Computed values

[r²SCAN] WRu3IrSi5 [P4mm]: density = 10.59 g cm⁻³, mean NN distance = 2.520 Å, cell parameter a = 2.944 Å, unit cell dimension c = 14.82 Å, Ir-site bond length averaged over the 14 nearest neighbours = 2.738 Å
[r²SCAN] Ba3Bi2C7 [I4/mmm]: atomic volume = 19.9 Å^3/atom
[PET-OMat-S (machine-learned potential)] Ba6Pt5O15 [R32]: softest optical mode frequency at q = 0 (negative if unstable) = -274.1 cm-1
[GGA-PBEsol] kyanite (Al2SiO5), [010] axis strained uniaxially by -1.5%: calculated lowest direct band-gap energy E_dir = 5.726 eV; vs observed: unstrained Al2SiO5 (kyanite, P-1): band gap = 9.4 eV (300 K, normal-incidence specular reflectance)
[HSE] fcc Ag: transverse acoustic velocity vT in polycrystalline form = 1.684 km s⁻¹, Debye temperature from elastic constants = 216.3 K; vs observed: transverse speed of sound = 1590 m/s, or 1.59 km/s (from measured elastic properties), Debye temperature = 215 K (fcc)
[OFR2] Co2Cu4AgAl [Pmm2] (remark: doubtful: it includes the strain energy of another functional's geometry): formation energy from the elements = 0.07 eV per atom
[r²SCAN+D3(BJ)] C7H5Cl2NO2 [P-1]: density = 1.782 g cm⁻³, mean NN distance = 1.219 Å, cell parameter a = 3.710 Å, unit cell dimension b = 8.239 Å, unit cell dimension c = 13.37 Å, average Cl-site bond length (first coordination sphere) = 1.730 Å
[revTPSS] NaAlSiO4 [C2]: electron effective mass = 0.49 m₀
[HSE] BaZn2As2 [P-3m1], +1% biaxial strain in the (0001) plane: calculated lowest direct band-gap energy E_dir = 0.722 eV, median energy of optical excitations = 3.763 eV
[r²SCAN+D3(BJ)] ZrTeSe2 [Pm]: atomic volume = 25.9 Å^3/atom
[WC] wurtzite AlN [P6_3mc], under +3.38% shear between [11-20] and [1-100]: electron effective mass = 0.30 m₀
[LAK] Bi6O8Se [R-3]: calculated lowest direct band-gap energy E_dir = 2.532 eV